1. Ca-Si-Al-O-N glass (cation ratio Ca:Si:Al = 40:40:20, N/(N+O) = 0.28): r²SCAN with HSE06's shift (remark: a learned potential made the glass) computed E$_{g}$ (Tauc) 5.05 eV, refractive index at a wavelength of 633 nm 1.774
2. SiBaMgO$_{x}$ glass (Si:Ba:Mg = 59:28:13): r²SCAN with HSE06's shift (remark: a learned potential made the glass) computed E$_{g}$ (Tauc) 6.20 eV, refractive index at a wavelength of 633 nm 1.618
3. GaGeSe glass (atomic ratio Ga:Ge:Se = 25:25:50): r²SCAN with HSE06's shift (remark: a learned potential made the glass; this method failed a lab check: Tauc gap, between like materials) computed E$_{g}$ (Tauc) 1.07 eV
4. amorphous Si62B22Zr16 oxide: r²SCAN with HSE06's shift (remark: a learned potential made the glass) computed E$_{g}$ (Tauc) 5.98 eV, refractive index at a wavelength of 633 nm 1.581
5. amorphous In75W20Sn5 oxide: r²SCAN with HSE06's shift (remark: a learned potential made the glass) computed E$_{g}$ (Tauc) 3.22 eV, refractive index at a wavelength of 633 nm 2.100
6. amorphous As26Se43S31: r²SCAN with HSE06's shift (remark: a learned potential made the glass; this method failed a lab check: Tauc gap, between like materials) computed E$_{g}$ (Tauc) 1.78 eV
7. amorphous Hf36Al33Si31 oxide: r²SCAN with HSE06's shift (remark: a learned potential made the glass) computed E$_{g}$ (Tauc) 5.93 eV, refractive index at a wavelength of 633 nm 1.763
8. AlHfZrYO$_{x}$ glass (Al:Hf:Zr:Y = 64:15:11:10): r²SCAN with HSE06's shift (remark: a learned potential made the glass) computed E$_{g}$ (Tauc) 5.75 eV, refractive index at a wavelength of 633 nm 1.844